PBEsol predicts that In-doped Σ7 (21-30)[0001] symmetric tilt grain boundary of hcp Ru (one solute atom per 0.61 nm²) (remark: the same calculation in r2SCAN missed its lab check) has a segregation energy at the preferred site with respect to the substitutional position in bulk Ru (negative = exothermic) of -1.85 eV. r2SCAN predicts that Mg at the coincidence-site-lattice interface Ru(0001)/β-Si3N4(0001) (substituting for Ru 0.9 Å from the interface plane, one solute atom per 1.58 nm², matched at 25:3 surface cells, rotated by 30°, Si3N4 strained by 2.6% and 2.6%) (remark: not checked against measurements; an idealized interface, with no sites tried inside the Si3N4) has an impurity segregation energy with respect to the substitutional position in bulk Ru (negative = attractive) of -1.26 eV.